{"compound": "CuHfF6", "space_group": "Fm-3m", "method": "r²SCAN", "electron effective mass [m_e]": 2.30}